| Crystal | Symmetry | Case | Theory | Remark | Result |
|---|---|---|---|---|---|
| Cu2Cr3TaS8 | R-3m | spins parallel | DFT-PBEsol | - | average volume per atom 16.7 Å³/atom |
| Ca2Ir4ZnSi3 | P-4m2 | - | AM05 | - | formation enthalpy -0.78 eV per atom |
| YAgAl | #189 | - | BLYP | doubtful: it includes the strain energy of another functional's geometry | formation enthalpy -0.46 eV per atom |
| Co2P2O7 | C2/m | spins parallel | N12-SX | - | magnetization M 0.55 μB/atom |
| ordered Ba0.5Sr0.5RhO3 | #156 | +3.6% biaxial strain in (0001), no Poisson relaxation | PBEsol+DMFT | - | largest paramagnetic-state d-shell local moment at long times 0.347 Bohr magnetons; largest instantaneous d-shell magnetic moment 1.394 Bohr magnetons; quasiparticle mass enhancement 1.251 |
| KPtAu3C6N6 | #149 | - | BEEF-vdW | doubtful: a missing or small moment may come from starting with too little spin, or none | electronic DOS in a window of about ±0.4 eV centered on the Fermi energy 0.330 states/eV per atom |
| Hf2BiAs | #166 | - | PET-MAD-S 1.6 (machine-learned potential) | without LO-TO splitting | highest Γ-point phonon frequency 257 1/cm |
| ZrTaMo4 | Cmmm | - | DFT (LDA) | - | electronic DOS in a window of about ±0.2 eV centered on the Fermi energy 0.541 states/eV per atom |
| NbSn2S3Se3 | #146 | - | rev-vdW-DF2 | - | electronic DOS in a window of about ±0.2 eV centered on the Fermi energy 0.244 states/eV per atom |
| Sr2Zr3O8 | C2/m | - | DFT-r2SCAN | - | average volume per atom 15.4 Å³/atom |
| LaAg2Ga2 | I4/mmm | - | PET-OMat-S (machine-learned potential) | - | stiffness matrix element C44 30.46 GPa; Poisson's ratio (Hill) 0.342; polycrystalline longitudinal sound velocity 3.709 km/s; polycrystalline transverse sound velocity 1.818 km/s; Debye temperature ΘD from the average sound velocity 218.4 K |
| IrCu5Al | R3m | - | DFT-PBEsol | - | average volume per atom 12.4 Å³/atom |
| Pt2VTeSe5 | Cm | - | DFT-PBEsol | - | crystallographic density Dx 8.603 g cm⁻³; nearest-neighbor distance averaged over all atoms 2.469 angstrom; unit cell dimension a 6.204 angstrom; unit-cell edge length b 11.14 angstrom; length of lattice vector c 5.387 angstrom; angle between the a and c axes of the conventional cell 92.82 ° |
| Fr2CuCl5 | #123 | - | MS0 | doubtful: the k-mesh, or the interpolation on it, may be too coarse | highest spin magnetic moment among all atomic sites 0.609 Bohr magnetons |
| Hf4CrFe3 | #123 | - | DFT (LDA) | doubtful: it includes the strain energy of another functional's geometry | formation enthalpy -0.28 eV per atom |
| AgRu | #166 | - | DFT (LDA) | doubtful: it includes the strain energy of another functional's geometry | formation enthalpy 0.56 eV per atom |
| Pt2Mo-type VNi2 | #71 | - | DFT-HSE06 | - | theoretical energy gap 0.00 eV |
| C3S8 | #2 | external pressure of 3 GPa | r2SCAN+D3(BJ) | without LO-TO splitting | highest Γ-point phonon frequency 1450 1/cm |
| CaAl2P2 | R-3m | - | DFT-PBEsol | - | average volume per atom 21.0 Å³/atom |
| KBaAs | #189 | - | DFT-HSE06 | - | average volume per atom 35.1 Å³/atom |
| Ce2Rh3Al | R-3m | on the lattice of La2Rh3Al | DFT-r2SCAN | doubtful | B0 82 GPa |
| Hf2TiIrO8 | C2/m | - | DFT-r2SCAN | - | electronic DOS in a window of about ±0.4 eV centered on the Fermi energy 0.202 states/eV per atom; spin polarization near the Fermi level -71.89 %; highest spin magnetic moment among all atomic sites 0.653 Bohr magnetons |
| Co7Sn | #225 | using the Pd7Sn cell parameters | DFT-r2SCAN | - | nearest-neighbor distance averaged over all atoms 2.800 angstrom; mean bond length between the Co site and its 12 nearest neighbours 2.800 angstrom |
| LiYbCd | #187 | uniaxial [11-20] strain of -4.5% | DFT-r2SCAN | - | unit cell dimension a 4.942 angstrom; length of lattice vector c 10.89 angstrom; crystallographic density Dx 6.545 g cm⁻³; nearest-neighbor distance averaged over all atoms 2.938 angstrom; minimum first-shell coordination distance d_min of Yb 3.271 angstrom; d_max from Yb to its first coordination shell 3.638 angstrom |